Simulation summary

Q: What does HSE give for the (001) surface of LaGa3 (C2/m) (13.9 Å film) (remark: doubtful: it includes the strain energy of another functional's geometry)?
A: The surface energy is 1.0 J/m^2.

Task: estimate the PET-OMat-S (machine-learned potential) result for the (110) surface plane of Ir4ScY3 (P4/mmm) (film 9.3 angstroms in thickness).
Answer: surface energy 1.4 J/m^2